rhombohedral CaYTeSe [R3m, #160], neutral nitrogen interstitial (N_i), 28-atom cell by DFT (r2SCAN) → average DOS within approximately ±0.4 eV of the Fermi level 0.296 states/eV per atom